Computed values

When MgCd2S2Te (P3m1) ((0001)-plane biaxial strain: +1.5%) is calculated with DFT-r2SCAN, the lowest zone-center optical phonon frequency (negative if imaginary) is 33.88 cm-1.